DFT results

Task: estimate the r²SCAN result for triclinic BaGa2GeS6 (P1, triclinic).
Answer: theoretical E_P at the smallest direct gap 0.05 eV